Computed values

r2SCAN+rVV10 gives a (100) slab of orthorhombic CdBe₂S₃ (space group Cmc2₁) a surface energy γ of 0.68 J/m².
r2SCAN predicts that orthorhombic HfMnAs (space group Pnma) has a ΔHf of -0.76 eV/atom.
r2SCAN predicts that a (0001) slab of trigonal V₄Au₂C₃ (space group P-3m1) has an E_vac − EF of 4.58 eV.
r2SCAN+rVV10 gives monoclinic Hg₄GeTe₅ (space group P2₁) a calculated E_gap of 0.82 eV.
r2SCAN gives hexagonal Ti₄Nb₂CdB₁₀S₂ (space group P-6m2) an area-weighted mean surface energy from the Wulff construction of 0.53 J/m², an area fraction of the dominant facet family in the Wulff shape of 86 %, a flatness of the equilibrium crystal habit of 12.48, an elongation of the equilibrium crystal habit of 1 and an equilibrium crystal shape (ECS) sphericity Ψ of 0.39.
r2SCAN+rVV10 gives rhombohedral Rb₃₁Ga(BF₄)₂Br₂₄Cl₆ (space group R3m) a crystallographic density Dx of 3.30 g/cm³ and a cohesive energy Ec of 3.47 eV/atom.
r2SCAN gives a (100) slab of triclinic Bi₂O₂(SO₃) (space group P1) a surface energy γ of 0.47 J/m².
G₀W₀@r2SCAN predicts that RaBa(O2)2 (space group P4/nmm) has a calculated G₀W₀ quasiparticle band gap of 4.85 eV.
HSE06 predicts that cubic GeO₂ (germanium dioxide) (space group Ia-3) has a calculated minimum direct energy gap of 5.01 eV. When GeO2 (rutile, P42/mnm) is measured, the band gap is 4.68 eV.
r2SCAN gives hexagonal CsCo₃O₆ (space group P6₃/mcm) a net magnetization of 0.00 μB/atom.
HSEsol predicts that Mg7Be15In2Te24 (space group P1) has a calculated E_gap of 0.96 eV.
r2SCAN predicts that monoclinic Ca₄NiAu₇ (space group Pm) has a ΔHf of -0.67 eV/atom.
DD-r2SCANH with spin-orbit coupling gives monoclinic Ag₂HgSiSe₂S₂ (space group C2) a difference between the lowest direct and fundamental band gaps (E_dir − Eg) in DD-r2SCANH of 0.14 eV.
r2SCAN predicts that SrSc4Ru4 (space group P4/nmm) has a crystallographic density Dx of 6.19 g/cm³, an energy above the lowest-energy combination of other phases of 140 meV atom⁻¹, a cohesive energy Ec of 5.14 eV/atom and a total density of states (TDOS) at EF of 0.65 per eV per atom.
r2SCAN gives V_O× in monoclinic CuMo₂SbO₈ (space group C2/c) a ΔM_tot per vacancy of 0.00 μ_B.
HSE06+D3 predicts that NbW2Se2S3Cl (space group Pm) has a calculated E_gap of 1.06 eV.
r2SCAN+rVV10 predicts that a (001) slab of monoclinic RhOsSbTeS₂ (space group P2₁) has an ionization potential (IP) of 4.96 eV.
r2SCAN predicts that a (111) slab of cubic Pd₂TaGa (space group Fm-3m) has a surface energy γ of 1.54 J/m².
r2SCAN+rVV10 gives RbGe4Nb16Te16 (space group C2/m) a ΔHf of -0.63 eV/atom.
r2SCAN+rVV10 gives cubic CdIn₆SnP₈ (space group F-43m) an atomic volume of 25.5 Å^3/atom.
r2SCAN+rVV10 gives tetragonal LiCu₂B₃S₆ (space group I-42d) a crystallographic density Dx of 3.52 g/cm³, an energy above the lowest-energy combination of other phases of 10 meV atom⁻¹ and a cohesive energy Ec of 4.55 eV/atom.
r2SCAN+rVV10 gives a (101) slab of tetragonal CsSrMgF₅ (space group P4/nmm) an ionization potential (IP) of 7.19 eV.
r2SCAN gives triclinic MgNiPt₄Zn₄ (space group P-1) a calculated E_gap of 0.00 eV.
r2SCAN predicts that tetragonal NaAlSe₂ (space group I4/mcm) has a net magnetization of 0.00 μB/atom.